Within r2SCAN meta-GGA, a (011̄)-oriented surface of Mn₄Rh₆O₁₉ [No. 2] is found to have a surface energy of 1.7 J/m².